PbGe₇ (P3m1), at a pressure of 4 GPa; PBE; DOS at the Fermi level: 0.145 states/eV per atom